First-principles data

Q: What does r2SCAN meta-GGA give for an O atom (bonded to 3 Ga at 1.87 to 2.19 Å) in amorphous gallium zinc oxide with an atomic Ga:Zn ratio of 5:1 (quenched structure 8, no defects) (remark: such values missed their lab check; a learned potential made the glass)?
A: The nuclear quadrupole coupling constant C_Q of ¹⁷O is 4.30 MHz and the asymmetry parameter of the nuclear quadrupole interaction is 0.81.

Task: estimate the LAK on r²SCAN geometries result for an O atom (bonded to 2 In and 2 Ga; to 1 In and 2 Ga without the defect; 2.58 Å from the defect) at an O vacancy with one H 2.6 Å away (charge -1; as H on metal; the missing O was bonded to 3 In and 1 Ga; the metals nearest to the vacant site are In at 1.7 Å, Ga at 2.2 Å, In at 2.2 Å, Ga at 2.5 Å and Ga at 3.5 Å) in amorphous indium gallium oxide with an atomic In:Ga ratio of 2:1 (remark: such values missed their lab check; a learned potential made the glass; metals trap two of the electrons, and in HSE06 such forms are almost never as stable as charge +1; the sign means little, as η is near 1).
Answer: nuclear quadrupole coupling constant C_Q of ¹⁷O 2.38 MHz

Task: estimate the r2SCAN meta-GGA result for an O atom (bonded to 4 Zn; 2.58 Å from the defect) at interstitial H (charge -1; as a hydroxyl; nearest metals Zn at 2.4 Å, Zn at 2.5 Å, Zn at 2.6 Å, Zn at 2.6 Å and Zn at 2.8 Å) in amorphous gallium zinc oxide with an atomic Ga:Zn ratio of 1:5 (remark: such values missed their lab check; a learned potential made the glass; it may ionize in a larger cell; metals trap two of the electrons, and in HSE06 such forms are almost never as stable as charge +1; includes a lasting rearrangement of the glass).
Answer: nuclear quadrupole coupling constant C_Q of ¹⁷O 1.58 MHz and asymmetry parameter of the nuclear quadrupole interaction 0.14

Q: What does HSE06 on r²SCAN geometries give for an O atom (bonded to 1 In and 3 Zn at 1.94 to 2.14 Å) in amorphous In-Ga-Zn oxide (In:Ga:Zn = 2:1:2) (defect-free, quenched sample 7) (remark: such values missed their lab check; a learned potential made the glass)?
A: The nuclear quadrupole coupling constant C_Q of ¹⁷O is -3.39 MHz.

Task: estimate the r2SCAN meta-GGA result for an O atom (bonded to 1 In and 3 Ga at 1.90 to 2.22 Å) in amorphous phase of In-Ga-Zn-O with 3:2:1 cation stoichiometry (quenched structure 4, no defects) (remark: such values missed their lab check; a learned potential made the glass).
Answer: nuclear quadrupole coupling constant C_Q of ¹⁷O 3.89 MHz and asymmetry parameter of the nuclear quadrupole interaction 0.39

Task: estimate the HSE06 on r²SCAN geometries result for an O atom (bonded to 1 In and 3 Zn; 3.99 Å from the defect) at an O vacancy holding two H (charge +2; as one H on metal and a hydroxyl; the missing O was bonded to 2 In and 2 Zn; nearest metals In at 2.1 Å, Zn at 2.1 Å, Zn at 2.4 Å, In at 2.8 Å and Zn at 3.0 Å) in amorphous indium zinc oxide with an atomic In:Zn ratio of 1:2 (remark: such values missed their lab check; a learned potential made the glass).
Answer: nuclear quadrupole coupling constant C_Q of ¹⁷O -2.17 MHz

Task: estimate the HSE06 on r²SCAN geometries result for an O atom (bonded to 3 Ga; 3.16 Å from the defect) at an O vacancy (charge +2; the missing O was bonded to 3 Ga; nearest metals Ga at 1.6 Å, Ga at 2.0 Å, Ga at 2.1 Å, Ga at 3.6 Å and Ga at 3.6 Å) in am-Ga2O3 (remark: such values missed their lab check; a learned potential made the glass; includes a lasting rearrangement of the glass; the sign means little, as η is near 1).
Answer: nuclear quadrupole coupling constant C_Q of ¹⁷O 5.05 MHz

Q: What does r2SCAN meta-GGA give for an O atom (bonded to 2 In and 1 Ga; 3.32 Å from the defect) at an O vacancy holding two H (charge +2; as one H on metal and a hydroxyl; the missing O was bonded to 1 In and 2 Ga; nearest metals Ga at 1.8 Å, In at 2.2 Å, Ga at 2.5 Å, Ga at 3.4 Å and Ga at 3.8 Å) in amorphous phase of In-Ga-Zn-O with 2:3:1 cation stoichiometry (remark: such values missed their lab check; a learned potential made the glass; the sign means little, as η is near 1)?
A: The nuclear quadrupole coupling constant C_Q of ¹⁷O is 3.46 MHz and the asymmetry parameter of the nuclear quadrupole interaction is 0.93.

Q: What does HSE06 on r²SCAN geometries give for an O atom (neighbours Ga at 1.78 Å (which has 4 O), Zn at 1.91 Å (5 O), Zn at 1.93 Å (3 O); 2.75 Å from the defect) at an O vacancy holding one H (charge -1; as H on metal; the missing O was bonded to 2 Ga and 1 Zn; nearest metals Ga at 1.5 Å, Ga at 1.7 Å, Zn at 2.3 Å, Ga at 3.2 Å and Ga at 3.3 Å) in amorphous phase of In-Ga-Zn-O with 1:3:2 cation stoichiometry (remark: such values missed their lab check; a learned potential made the glass; metals trap two of the electrons, and in HSE06 such forms are almost never as stable as charge +1)?
A: The nuclear quadrupole coupling constant C_Q of ¹⁷O is 4.47 MHz and the asymmetry parameter of the nuclear quadrupole interaction is 0.38.

Q: What does LAK on r²SCAN geometries give for an O atom (bonded to 1 Ga and 2 Zn; 3.77 Å from the defect) at interstitial H (charge +1; as a hydroxyl; nearest metals Ga at 2.5 Å, Zn at 2.6 Å, Ga at 3.2 Å, Zn at 3.3 Å and Ga at 3.3 Å) in amorphous gallium zinc oxide with an atomic Ga:Zn ratio of 2:1 (remark: such values missed their lab check; a learned potential made the glass; includes a lasting rearrangement of the glass)?
A: The nuclear quadrupole coupling constant C_Q of ¹⁷O is 4.63 MHz.

Q: What does HSE06 on r²SCAN geometries give for an O atom (bonded to 2 Ga and 1 Zn; 3.33 Å from the defect) at an O vacancy with one H 2.3 Å away (charge +1; as H on metal; the missing O was bonded to 1 In, 1 Ga and 1 Zn; the metals nearest to the vacant site are In at 2.1 Å, Zn at 2.4 Å, Ga at 3.3 Å, In at 3.5 Å and Zn at 3.7 Å) in low-density amorphous InGaZnO4 (5.24 g/cm³) (remark: such values missed their lab check; a learned potential made the glass; includes a lasting rearrangement of the glass)?
A: The nuclear quadrupole coupling constant C_Q of ¹⁷O is 5.39 MHz.

Q: What does HSE06 on r²SCAN geometries give for an O atom (bonded to 2 In and 1 Ga; to 1 In and 2 Ga without the defect; 3.30 Å from the defect) at an O vacancy with one H 4.3 Å away (charge +1; as H on metal; the missing O was bonded to 1 In and 2 Ga; the metals nearest to the vacant site are Ga at 1.9 Å, In at 2.0 Å, Ga at 2.3 Å, In at 2.9 Å and Ga at 3.5 Å) in amorphous indium gallium oxide with an atomic In:Ga ratio of 1:2 (remark: such values missed their lab check; a learned potential made the glass)?
A: The nuclear quadrupole coupling constant C_Q of ¹⁷O is 5.61 MHz.